First-principles data

Formula; Space group; Case; Method; Remark; E_surf [J m⁻²]
MoIr; P-6m2, no. 187; (11-20) surface plane, 6.9 Å thick film; PW91; doubtful: it includes the strain energy of another functional's geometry; 3.21
PdNiSi2; Pmn21; (010) surface, 5.4 Å film; PBEsol; -; 1.94